crystal  method  remark  result
WO₃(1̄01) (monoclinic tungsten trioxide structure) covered by Pd(001)  r2SCAN+rVV10  this method failed a lab check: a work of adhesion's change between two substrates  work of separation 0.65 J/m²; work of adhesion (at most twice the metal's surface energy) 0.65 J/m²; contact angle 134 degrees
ZnSnAs₂(101) (I4̄2d) covered by CdGeAs₂(101) (I4̄2d), coincidence cell 2  r2SCAN+rVV10  -  work of separation 1.48 J/m²; shortest distance across 2.45 Å; interface dipole -0.16 eV
MoTe₂(0001) (P6₃/mmc) covered by CaZn₂P₂(0001) (P3̄m1)  r2SCAN+rVV10  -  work of separation 0.37 J/m²; shortest distance across 3.25 Å; interface dipole 0.36 eV
YSi/Si(110) Schottky contact, with interfacial H  r2SCAN with HSE06 band edges  this method failed its lab check  electron barrier 0.55 eV; hole barrier 0.57 eV
Mg₃Nb₆O₁₁(112̄0) (P3̄m1) covered by NiSb₂(010) (Pnnm)  r2SCAN+rVV10  -  shortest distance across 2.64 Å; interface dipole 1.49 eV
BaTiO3/PbTi0.5Ge0.5O3 on BaTiO3(001)  a dielectric-dependent hybrid + SOC  -  hole barrier from the first layer into the second -0.973 eV; calculated first layer's gap 3.187 eV; calculated second layer's gap 3.041 eV
GaN channel with an amorphous Si₀.₅Zr₀.₅O₁.₄₅N₀.₃₆ dielectric  dielectric-dependent PBE0  a learned potential made the glass  calculated insulator gap 5.755 eV
film of ZrO₂(110) (Fm3̄m) on SrO₂(001) (I4/mmm)  r2SCAN+rVV10 with HSE06 band edges  -  valence offset (film less substrate) -0.89 eV; conduction offset (film less substrate) -0.60 eV